Computed values

Compound  Case  Theory  Remark  Result
a-InGaO (In:Ga = 2:1)  O atom (bonded to 3 In and 1 Ga at 2.00 to 2.20 Å), defect-free, quenched sample 6  HSE06 on r2SCAN geometries  such values missed their lab check; a learned potential made the glass  quadrupole coupling C_Q of ¹⁷O -1.86 MHz
In-Ga-Zn oxide (amorphous, 1:2:1 metal atomic ratio)  O atom (bonded to 1 In, 1 Ga and 1 Zn at 1.85 to 2.04 Å), defect-free, quenched sample 5  HSE06 on r2SCAN geometries  such values missed their lab check; a learned potential made the glass  quadrupole coupling C_Q of ¹⁷O 4.71 MHz
In-Ga-Zn oxide (amorphous, 1:4:1 metal atomic ratio)  O atom (bonded to 3 Ga; 3.66 Å from the defect) at an O vacancy (charge 0; the missing O was bonded to 2 Ga and 1 Zn; nearest metals Ga at 1.5 Å, Ga at 1.6 Å, Zn at 2.7 Å, Ga at 3.0 Å and Ga at 3.5 Å)  HSE06 on r2SCAN geometries  such values missed their lab check; a learned potential made the glass  quadrupole coupling C_Q of ¹⁷O 4.95 MHz
non-crystalline InGaZnO4 formed by cooling at 3 kelvin per picosecond  O atom (bonded to 2 In, 1 Ga and 1 Zn; 2.70 Å from the defect) at an O vacancy with one H 3.4 Å away (charge -1; as H on metal; the missing O was bonded to 2 Ga and 2 Zn; the metals nearest to the vacant site are Zn at 1.3 Å, Zn at 1.6 Å, Ga at 2.3 Å, In at 2.8 Å and Ga at 3.2 Å)  HSE06 on r2SCAN geometries  such values missed their lab check; a learned potential made the glass; it may ionize in a larger cell; metals trap two of the electrons, and in HSE06 such forms are almost never as stable as charge +1  quadrupole coupling C_Q of ¹⁷O 4.02 MHz
In-Ga-Zn oxide (amorphous, 4:1:1 metal atomic ratio)  O atom (neighbours In at 2.19 Å (which has 6 O), In at 2.21 Å (4 O), In at 2.23 Å (6 O), In at 2.23 Å (6 O); 2.85 Å from the defect) at interstitial H (charge -1; as H on metal; nearest metals In at 1.8 Å, In at 3.1 Å, In at 3.4 Å, In at 3.5 Å and In at 3.5 Å)  LAK on r2SCAN geometries  such values missed their lab check; a learned potential made the glass; usually not the lowest form at this charge  quadrupole coupling C_Q of ¹⁷O 1.53 MHz; field-gradient asymmetry η 0.52
a-GaZnO (Ga:Zn = 2:1)  O atom (bonded to 3 Ga and 1 Zn at 1.89 to 2.41 Å), defect-free, quenched sample 7  HSE06 on r2SCAN geometries  such values missed their lab check; a learned potential made the glass  quadrupole coupling C_Q of ¹⁷O 3.57 MHz
a-GaZnO (Ga:Zn = 1:5)  O atom (bonded to 1 Ga and 3 Zn at 1.85 to 2.33 Å), defect-free, quenched sample 7  r²SCAN  such values missed their lab check; a learned potential made the glass  quadrupole coupling C_Q of ¹⁷O -3.40 MHz; field-gradient asymmetry η 0.38
a-InZnO (In:Zn = 5:1)  O atom (bonded to 3 In and 1 Zn; to 2 In and 1 Zn without the defect; 3.18 Å from the defect) at interstitial H (charge -1; as a hydroxyl; nearest metals Zn at 2.5 Å, In at 2.7 Å, In at 2.9 Å, In at 2.9 Å and In at 3.1 Å)  HSE06 on r2SCAN geometries  such values missed their lab check; a learned potential made the glass; it may ionize in a larger cell; metals trap two of the electrons, and in HSE06 such forms are almost never as stable as charge +1; includes a lasting rearrangement of the glass  quadrupole coupling C_Q of ¹⁷O 3.31 MHz
a-InGaO (In:Ga = 1:5)  O atom (bonded to 3 Ga at 1.86 to 1.87 Å), defect-free, quenched sample 3  r²SCAN  such values missed their lab check; a learned potential made the glass  quadrupole coupling C_Q of ¹⁷O 5.98 MHz; field-gradient asymmetry η 0.18
In-Ga-Zn oxide (amorphous, 1:1:2 metal atomic ratio)  O atom (bonded to 1 Ga and 2 Zn; 3.51 Å from the defect) at an O vacancy (charge 0; the missing O was bonded to 1 In, 1 Ga and 2 Zn; nearest metals Zn at 1.8 Å, In at 1.9 Å, Zn at 1.9 Å, Ga at 2.5 Å and Zn at 3.4 Å)  HSE06 on r2SCAN geometries  such values missed their lab check; a learned potential made the glass  quadrupole coupling C_Q of ¹⁷O 4.50 MHz
In-Ga-Zn oxide (amorphous, 3:1:1 metal atomic ratio)  O atom (bonded to 2 In and 1 Ga; 3.19 Å from the defect) at an O vacancy holding one H (charge +1; as H on metal; the missing O was bonded to 3 In and 1 Zn; nearest metals In at 2.1 Å, In at 2.2 Å, Zn at 2.6 Å, In at 2.7 Å and Zn at 2.9 Å)  r²SCAN  such values missed their lab check; a learned potential made the glass  quadrupole coupling C_Q of ¹⁷O 5.39 MHz; field-gradient asymmetry η 0.34
In-Ga-Zn oxide (amorphous, 2:1:3 metal atomic ratio)  O atom (bonded to 1 In, 1 Ga and 2 Zn at 1.88 to 2.31 Å), defect-free, quenched sample 4  HSE06 on r2SCAN geometries  such values missed their lab check; a learned potential made the glass  quadrupole coupling C_Q of ¹⁷O 1.87 MHz